Simulation summary

amorphous SiO₂ with a surface OH density of 4.1 nm⁻², band of the C-C stretch of CH3 bonded to C (mixed with the N-C stretch of CH2 bonded to C and N; the lower in wavenumber of 2 such; 2 modes per cell) at the reacting site after the step O-H* + O-Hf(NEtMe)3* → (O)2Hf(NEtMe)2* + HNEtMe (earlier: Hf(NEtMe)4 binds at O-H and loses NEtMe as HNEtMe), cell area 1.5 nm² by DFT (PBEsol) (remark: one small patch, and a learned potential made the glass; the product may have lower forms) -> average length of the stretching bonds 1.522 Å